Compound; Symmetry; System; Method; Remark; Result
OH-terminated amorphous Al2O3 (7.2 OH nm⁻²); -; "reaction C3H7O* + H2 → iPrOH + H* at a full inhibitor layer of isopropanol (bound by iPrOH + OH* → C3H7O* + H2O; 3.6 per nm²), 1.11 nm² surface unit cell, gas-phase pressure of 10 Pa"; transition-state theory on rev-vdW-DF2//r2SCAN+rVV10; "r2SCAN+rVV10 missed its lab check on layers' densities and losses; one patch of a glass that a learned potential made; the slab has a lower form"; "activation energy of the reaction from the adsorbed state, from the local Arrhenius slope at 250 °C 1.59 eV; log10 of the rate constant from the adsorbed state in s⁻¹ at 250 °C -3.6; log10 of the rate constant of the reverse reaction in s⁻¹ at 250 °C 12.9; kB T² d ln k_des/dT for the gaseous product at 250 °C 0.74 eV; log10 k in s⁻¹ for the product desorption step at 250 °C 10.9; log10 of the reaction probability at 250 °C -19.7"
Nb; Im-3m; Mo_Nb at the unstable stacking fault along the 1/2[1-11] slip path on (110); r²SCAN; -; "Bader charge of Mo at the site nearest the fault plane -0.77 e; dNN(Mo), site closest to fault plane 2.733 angstrom; QTAIM charge of Mo at a site remote from the fault -0.75 e; distance between Mo and its closest neighboring atom, far from the fault 2.81 angstrom; defect relaxation volume away from the fault, in the bulk-like region -2.8 Å³"
organosilicate glass (SiCOH) with CH2 as a quarter of its bridges (modelled as Si32C16O48H32); -; one Ar atom, at one cell's bottleneck, centred 1.65 Å from the nearest atom of the undisturbed glass, closest contact Ar to H 2.33 Å, at the transition state; r2SCAN+rVV10; the glass is a bond-switching model; "Bader atomic charge Q(Ar) -0.01 e; maximum atomic displacement of the glass 0.87 angstrom; energy cost of deforming the glass 0.23 eV"
Li2AuGa; F-43m; -; PBEsol + Boltzmann transport; the same calculation in r2SCAN missed its lab check; "phonon-limited electrical resistivity at 295 K 8.19 μΩ-cm; phonon-limited electrical resistivity at 373 K 10.6 μΩ-cm; phonon-limited electrical resistivity at 673 K 19.6 μΩ-cm"
As on a Si site at the Σ5 (310)[001] symmetric tilt grain boundary of CaF2-type CoSi2; -; 1 solute atom per 0.89 nm²; RPBE; "not checked against measurements; the host has moments that may be an artifact; the fracture surfaces are metastable"; ΔW_sep per solute atom (Rice-Wang), solute at the most stable site of either fracture surface, negative for embrittlement -1.15 eV
wurtzite AlN; -; Si substitutional on N (Si_N), total spin moment of 2 μB in the +3 charge state and 3 μB in the +2 charge state; DD-r2SCAN; "one charge is never the lowest (negative U); the spin is unsure; such values missed their lab check"; "vertical transition energy for radiative electron capture, initial charge state +3 2.43 eV; vertical electron photoionization energy of the defect in charge state +2 6.41 eV; vertical luminescence energy for valence-band hole capture, initial defect charge +2 0.24 eV; E_opt (vertical), hole photoionization to the valence band from charge +3 4.22 eV"
bare Si(100), with buckled dimers (p(2×2)); -; C atom (bonded to O and Cr, and to Si of the surface) of intact adsorbed Cr(CO)6, coverage 0.85 per nm²; r2SCAN ΔSCF on r2SCAN+rVV10 geometries; not checked against measurements; initial-state part of the C 1s shift (relative to C bonded to O and Cr in gaseous Cr(CO)6) -0.06 eV
amorphous InGaZnO_x (In/Ga/Zn molar ratio 5/1/6); -; "O atom (bonded to 3 In and 1 Zn; 3.23 Å from the defect) at an O vacancy holding one H (charge -1; as H on metal; the missing O was bonded to 2 In and 2 Zn; nearest metals Zn at 1.9 Å, In at 2.1 Å, In at 2.1 Å, Zn at 2.5 Å and In at 3.2 Å)"; r²SCAN; "not checked against measurements; a learned potential made the glass; it may ionize in a larger cell; metals trap two of the electrons, and in HSE06 such forms are almost never as stable as charge +1; without the cell's charged background, about 0.2 eV higher per unit of positive charge; with the core hole its sign may differ"; "O 1s binding energy shift in the initial-state approximation, relative to the O mean in the pristine film 0.42 eV; initial-state O 1s core-level binding energy shift relative to the same atom in the defect-free structure 0.05 eV"
F at a (11-21)[1-100] STGB in hcp Ru; -; substitutional at Ru site, 2.39 solute atoms/nm²; PBEsol + Landauer transport; "the same calculation in r2SCAN missed its lab check on pure metals' clean boundaries; the solute changed the boundary's structure"; "solute-induced increase in specific grain boundary resistance 0.217 fΩ m²; areal resistance 0.615 fΩ m²; average electron reflection coefficient 49.0 %; Landauer conductance per unit cross-sectional area 0.7963 ×10¹⁵ S/m²"
diffusion of the Si self-interstitial in bulk fluorite NiSi2; -; -; PBEsol; "not checked against measurements; the defect's lowest form includes an antisite, and might come apart"; migration energy (Em) 0.95 eV
Li and P co-doped wurtzite AlN (8.33% and 8.33% of cation sites, respectively); -; zero stress, one Al40Li4P4N48 special quasirandom structure (SQS), single-domain; PBEsol; not checked against measurements; "elastic stiffness constant C11 328 GPa; elastic stiffness constant C12 121 GPa; elastic stiffness constant C13 99 GPa; elastic stiffness constant C33 269 GPa; elastic stiffness constant C44 100 GPa"
NiSi; Pnma; Ni-Si divacancy; RPBE + transition-state theory with r2SCAN vibrations; the same calculation in r2SCAN missed its lab check on diffusion in compounds; base-10 logarithm of the a-axis defect diffusivity in cm²/s at 300 °C -9.8
MoSi2; I4/mmm; Mo on Si's site; PBEsol + defect scattering theory; "not checked against measurements; only the initial slope, as a whole at.% may add far less; may not be converged with the cell's size; it's magnetic in only some functionals"; direction-averaged residual resistivity per atomic percent in the dilute limit 70.2 μΩ cm per at.%
isolated neutral K–Hf atom pair; -; state: lowest found, energy reference: free atoms; scalar-relativistic LDA; "not checked against measurements; lacks spin-orbit coupling, which matters here"; "pair potential V(r) at r = 1.6 Å 12.63 eV; pair potential V(r) at r = 1.8 Å 5.624 eV; pair potential V(r) at r = 2 Å 2.463 eV; pair potential V(r) at r = 2.2 Å 1.006 eV; pair potential V(r) at r = 2.4 Å 0.256 eV; pair potential V(r) at r = 2.6 Å -0.172 eV"
an isolated pair of neutral Nb and Cd atoms; -; lowest electronic state found, relative to the separate atoms; scalar-relativistic CCSD(T); "not checked against measurements; less sure, as one determinant describes the pair poorly"; pair potential V(r) at r = 2.4 Å 0.333 eV
bare Mo(110); -; "reaction Mo(NMe2)4 → C8H23MoN4* + H* (by C-H scission; Mo(NMe2)4 = tetrakis(dimethylamido)molybdenum) at a full inhibitor layer of acetylacetone (enol) (bound by Hacac → C5H7O2* + ½ H2; 3.3 per nm²), less one molecule per cell,, 1.54 nm² cell, gas at 10 Pa"; transition-state theory on rev-vdW-DF2//r2SCAN+rVV10; "not checked against measurements; an unconfirmed saddle; assumes that the H is carried off; with estimated vibrations"; "log10 of net reaction events per site per second at 150 °C, disregarding competing reactions -6.6; log10 of net reaction events per site per second at 250 °C, disregarding competing reactions -6.4; log10 of net reaction events per site per second at 350 °C, disregarding competing reactions -6.2"
Al(C2H5)2I(a) → Al(C2H5)2(a) + I(a) on the Al-terminated (110) face of Al3Ta; -; -; harmonic transition-state theory on rev-vdW-DF2; this method missed its lab check on barriers; "log10 of the rate constant of the forward reaction in s⁻¹ at 200 °C 9.3; log10 of the rate constant of the forward reaction in s⁻¹ at 300 °C 9.8; log10 of the rate constant of the forward reaction in s⁻¹ at 400 °C 10.1; common logarithm of the rate constant of the back reaction in s⁻¹ per site, at 300 °C and unit coverages 11.4; log₁₀ of the surface reaction probability per collision from the gas phase at 300 °C 0.0"
gas-phase ion-pair formation e⁻ + MgCl(NEt2) → Mg(NEt2)⁺ (rearranged) + Cl⁻ + e⁻; -; -; ωB97M-V//ωB97X-D3(BJ); not checked against measurements; thermochemical onset at 0 K 7.89 eV
ZnGaInO4; P2/m; Sn substitutional on Ga complexed with antisite Zn on the Ga sublattice (Sn_Ga–Zn_Ga), ordered cation arrangement, most stable geometry at each charge q; HSEsol; "the supercell may bias an open shell's anisotropy; not checked against measurements"; "dE_f/dε_∥ ((001) biaxial strain, tension positive, charge state +1, EF = E_VBM) -47 meV/%; dE_f/dε (uniaxial stress ∥ [100], tensile ε > 0, q = +1, EF = E_VBM) -9 meV/%"
an isolated pair of neutral Ag and Sb atoms; -; lowest electronic state found, head-on collision, by centre-of-mass energy; scalar-relativistic CCSD(T); not checked against measurements; "distance of closest approach r0 at E = 1 eV 2.034 angstrom; distance of closest approach r0 at E = 3 eV 1.921 angstrom; distance of closest approach r0 at E = 10 eV 1.723 angstrom; distance of closest approach r0 at E = 30 eV 1.496 angstrom; distance of closest approach r0 at E = 100 eV 1.230 angstrom; distance of closest approach r0 at E = 300 eV 0.979 angstrom"
Rh; Fm-3m; Al_Rh + O_i defect complex, supercell with 108 lattice sites; r²SCAN; -; Al–O distance in the lowest-energy configuration found 1.76 angstrom
amorphous indium gallium oxide with an atomic In:Ga ratio of 2:1; -; "O atom (bonded to 2 In and 2 Ga; 2.80 Å from the defect) at an O vacancy holding one H (charge +1; as H on metal; the missing O was bonded to 1 In and 2 Ga; nearest metals Ga at 2.1 Å, Ga at 2.5 Å, In at 3.1 Å, Ga at 3.2 Å and Ga at 3.6 Å)"; HSE06 on r2SCAN geometries; "such values missed their lab check; a learned potential made the glass"; ¹⁷O C_Q -1.63 MHz
added Rh atom in a-Ru50Ti50; -; initially placed in the largest voids and relaxed, averaged over sites; r²SCAN; "not checked against measurements; a learned potential made the glass"; "insertion energy relative to bulk Rh -0.85 eV; solution energy at the easiest hop's saddle against bulk Rh 0.40 eV"
bixbyite In2O3; Ia-3; B on In's site, on the 24d site with 6 O neighbours at a mean 2.19 Å; DD-RSH-CAM; "a charge may not be stable; the carriers may be the host's own; the host's gap may be too wide"; "(4+/3+) charge transition level above the VBM 1.34 eV; (4+/3+) charge transition level below the CBM 2.34 eV; (3+/2+) charge transition level above the VBM 1.41 eV; (3+/2+) charge transition level below the CBM 2.27 eV"